Compound	Space group	System	Functional	Remark	Transition level above valence band (+1/0) [eV]	Transition level below conduction band (+1/0) [eV]
diamond cubic Si	Fd-3m	Ge on Si's site next to interstitial Si, net spin 1 μB at charge +1 and 0 μB at charge 0, in a metastable form at charge +1	HSE	it has rearranged away from the named sites; one charge is never the lowest (negative U)	0.29	0.84